We ran LDA on orthorhombic nickel monosilicide (#62) and found that its electronic density of states near the Fermi level (within about 0.2 eV) is 0.256 states/eV per atom.
We ran GGA-PBEsol on the (10-10) surface of WMo2 (P-3m1) (7.7 Å film) and found that its electronic density of states near the Fermi level (within about 0.2 eV) is 0.870 states/eV per atom.
We ran LDA (VWN) on ZrSnTe (#129) (remark: doubtful) and found that its electronic density of states near the Fermi level (within about 0.2 eV) is 0.218 states/eV per atom.
When the (10-10) surface of In (indium) (#194) (d<sub>slab</sub> = 11.4 Å) is calculated with PW91, the electronic density of states near the Fermi level (within about 0.2 eV) is 0.503 states/eV per atom.
When a (11-20) film of Li<sub>3</sub>InGa (approx. thickness 9 Å, Al instead of the outermost In) is calculated with GGA-PBE, the electronic density of states near the Fermi level (within about 0.2 eV) is 0.287 states/eV per atom.
When SnCuO<sub>2</sub> (#99) is calculated with r²SCAN (remark: doubtful), the electronic density of states near the Fermi level (within about 0.2 eV) is 0.296 states/eV per atom.
We ran GGA-PBE on HfTiSbP(11-20) (#186) (d<sub>slab</sub> = 9.3 Å) and found that its electronic density of states near the Fermi level (within about 0.2 eV) is 0.542 states/eV per atom.
We ran rev-vdW-DF2 on η-AuSn<sub>4</sub> (#68) and found that its electronic density of states near the Fermi level (within about 0.2 eV) is 0.468 states/eV per atom.
When AuCu<sub>3</sub>Sn<sub>4</sub>(010) (#12) (d<sub>slab</sub> = 10.5 Å) is calculated with WC, the electronic density of states near the Fermi level (within about 0.2 eV) is 0.355 states/eV per atom.
When L11 NiCu is calculated with GGA-PBEsol (remark: doubtful), the electronic density of states near the Fermi level (within about 0.2 eV) is 0.855 states/eV per atom.
When TiRu<sub>2</sub>Al (#123) is calculated with GGA-PBE, the electronic density of states near the Fermi level (within about 0.2 eV) is 0.625 states/eV per atom and the ⟨v<sub>F</sub>⟩ is 3.863 10⁵ m/s.
When Co<sub>2</sub>ZnSn(110) (#123) (d<sub>slab</sub> = 4.3 Å) is calculated with GGA-PBE, the electronic density of states near the Fermi level (within about 0.2 eV) is 1.311 states/eV per atom, the spin polarisation near the Fermi level is -65.86 % and the maximum local spin moment is 1.364 μB.
We ran r²SCAN on a (100) film of CaPd2As2 (about 9 Å thick (on the ordered crystal's own axes), with P for the outermost As) (remark: doubtful) and found that its electronic density of states near the Fermi level (within about 0.2 eV) is 0.449 states/eV per atom.
We ran GGA-PBEsol on Co<sub>2</sub>ZnGe (#225) and found that its electronic density of states near the Fermi level (within about 0.2 eV) is 0.657 states/eV per atom and its ⟨v<sub>F</sub>⟩ is 2.587 10⁵ m/s.
We ran MS2 on a (10-10) film of Al (about 7 Å thick) and found that its electronic density of states near the Fermi level (within about 0.2 eV) is 0.436 states/eV per atom.
When the (11-20) surface of MnHgTe2 (R3m) (9.1 Å film) is calculated with GGA-PBEsol (remark: not the ground state; doubtful), the electronic density of states near the Fermi level (within about 0.2 eV) is 0.088 states/eV per atom and the spin polarisation near the Fermi level is -31.34 %.
We ran GGA-PBE on alpha-scandium(10-10) (d<sub>slab</sub> = 8.6 Å) and found that its electronic density of states near the Fermi level (within about 0.2 eV) is 2.005 states/eV per atom.
We ran GGA-PBEsol on the (001) surface of CdO (Fm-3m) (9.4 Å film) and found that its electronic density of states near the Fermi level (within about 0.2 eV) is 0.064 states/eV per atom.
When the (110) surface of B2 MgAu (Pm-3m) (11.5 Å film) is calculated with GGA-PBE, the electronic density of states near the Fermi level (within about 0.2 eV) is 0.348 states/eV per atom.
When NaLiTi<sub>2</sub>O<sub>4</sub>(010) (#12) (d<sub>slab</sub> = 7.3 Å) is calculated with LDA, the electronic density of states near the Fermi level (within about 0.2 eV) is 0.292 states/eV per atom.
We ran r2SCAN+rVV10 on Ba-122 (Ba122) (remark: doubtful) and found that its electronic density of states near the Fermi level (within about 0.2 eV) is 0.631 states/eV per atom.
We ran r²SCAN on ordered Hf<sub>0.5</sub>Ti<sub>0.5</sub>Si (#11) and found that its electronic density of states near the Fermi level (within about 0.2 eV) is 0.249 states/eV per atom.
When the (10-11) surface of Ge (germanium) (#194) (d<sub>slab</sub> = 9.3 Å) is calculated with vdW-DF2, the electronic density of states near the Fermi level (within about 0.2 eV) is 0.404 states/eV per atom.
When CoNi<sub>2</sub>Cu(110) (#99) (d<sub>slab</sub> = 7.1 Å) is calculated with GGA-PBE, the electronic density of states near the Fermi level (within about 0.2 eV) is 1.403 states/eV per atom, the spin polarisation near the Fermi level is -73.22 % and the maximum local spin moment is 1.888 μB.